DFT results

tetragonal Mg3HfZr12 (space group P4/mmm), substitutional copper on the magnesium site (CuMg) (site 1 of 2), site fraction 1/6 by r2SCAN -> density of states N(E) averaged over approximately EF ± 0.4 eV 1.061 states/eV per atom
Ta4AlC3 MAX phase, substitutional magnesium on the tantalum site (MgTa) (6-fold site), 12.5% Mg doping by EV93 -> density of states N(E) averaged over approximately EF ± 0.4 eV 0.255 states/eV per atom
Sr2CaIr (space group Pnma), Fe substituting for Ir, 1 in 8 by HSE06 (remark: doubtful: the cell isn't fully relaxed) -> substitution energy E_sub 1.88 eV
monoclinic BiRhBr6 (space group C2) by r2SCAN+D3(BJ) -> effective mass of electrons 1.36 m_e
HfZr2TaSe8 (space group C2/m), Sb substituting for Se (site 4 of 4), 1 in 16 by MACE-MPA-0 (machine-learned potential) (remark: doubtful: it includes the strain energy of another functional's geometry) -> substitution energy E_sub 2.13 eV
monoclinic Hf2Ti3VN6 (space group Pm), neutral hafnium on the titanium site (Hf_{Ti}) (site 2 of 3), 24-atom supercell, referenced to the pure elements by PBEsol (remark: doubtful: it relaxed to a cell whose proportions differ from the given one's by over 8%) -> ΔEf 0.24 eV
K4AuCuP2 (space group C2/m) by MACE-MPA-0 (machine-learned potential) -> bulk modulus 21 GPa
orthorhombic P4N6O (space group Pnnm), substitutional antimony on the nitrogen site (SbN) (3-fold site), site fraction 1/24 by HSE06 -> unit-cell parameter a 6.114 Å, lattice constant b 6.940 Å, cell length c 6.903 Å, average bond length at the dopant site (3 nearest neighbors) 2.446 Å, volume change per atom 2.190 %
hexagonal HfCuZn(11-20) (space group P-6m2), 12.8 Å thick layer by HSE06 -> WF 4.48 eV
tetragonal NbAu4(101) (space group I4/m), 10.5 Å thick layer by r2SCAN -> WF 5.15 eV
trigonal RbGeVCl6(11-20) (space group P312), 6.5 Å thick layer by HSE06 -> E_vac − E_CBM 3.92 eV
monoclinic SiSn (space group C2), neutral silicon vacancy defect (VSi) (site 1 of 3), simulation box of 30 atoms by HSE06 -> computed largest spacing between adjacent energy levels near the Fermi level 0.290 eV, computed ε(lowest unoccupied) − ε(highest occupied) 0.000 eV
monoclinic NiBi2F8 (space group C2/m), isolated sheet, 2 ML by LDA+U (remark: not the ground state) -> maximum site-projected spin moment 1.803 Bohr magnetons
tetragonal Cu2CrS4 (space group I-42m), isolated sheet, 3 ML by LDA -> ionization energy 5.61 eV
tetragonal zircon BiVO4, substitutional cadmium on the bismuth site (Cd_{Bi}), site fraction 1/6 by WC -> computed largest spacing between adjacent energy levels near the Fermi level 2.343 eV, computed ε(lowest unoccupied) − ε(highest occupied) 0.000 eV
monoclinic Sb4SeTe5 (space group Cm), neutral tellurium vacancy defect (VTe) (site 1 of 5), 30-atom supercell, referenced to the pure elements by rVV10 -> ΔEf 1.44 eV
Mo3Cr (space group P4/mmm), W substituting for Mo (14-fold site), 1 in 24 by r2SCAN+SOC -> density of states N(E) averaged over approximately EF ± 0.4 eV 0.639 states/eV per atom
PtAu3 (space group Pmm2), Pd substituting for Au (site 1 of 3), 1 in 24 by PBEsol -> density of states N(E) averaged over approximately EF ± 0.4 eV 0.472 states/eV per atom
monoclinic InGa3Se4 (space group P2/m), isolated sheet, number of layers: 1 by PBEsol+D3(BJ) (remark: doubtful) -> ionization energy 5.78 eV
tetragonal Y2IrNi3As4 (space group P-4m2), neutral native iridium interstitial (Ir_{i}), simulation box of 30 atoms by HSE06 (remark: doubtful: a label or description may not fit the structure that was computed) -> density of states N(E) averaged over approximately EF ± 0.4 eV 0.298 states/eV per atom
rhombohedral KInCl3 (space group R3), substitutional gallium on the indium site (GaIn) (site 1 of 2), site fraction 1/8 by HSE06 (remark: doubtful: it includes the strain energy of another functional's geometry) -> substitution energy E_sub 0.31 eV
monoclinic Zn8S3Te5 (space group Pm), neutral sulfur vacancy defect (VS) (site 3 of 3), 32-atom supercell, referenced to the pure elements by r2SCAN -> ΔEf 3.96 eV
monoclinic Ga2AlAs3(100) (space group C2), 12.0 Å thick layer by LDA -> E_vac − E_CBM 4.36 eV
monoclinic YBiO4(010) (space group C2/c), 11.0 Å thick layer by vdW-DF3-opt2 (remark: doubtful: it includes the strain energy of another functional's geometry) -> γ_surf 1.45 J m-2